Computed values

r²SCAN run on BLa3N2O3 (Pnma), self-trapped electron polaron (remark: no self-trapped carrier was found) finished: trapping energy = 0.00 eV